r²SCANh gives ErCuSe2 (space group P3m1) (remark: 4f levels left out) a theoretical electronic band gap of 2.01 eV.